## FeHfTe in F-43m
r²SCAN+rVV10 results
computed bandgap: 1.40 eV

## Fe7Ge in Im-3m
DFT (r2SCAN) results
magnetic moment: 2.26 μB per atom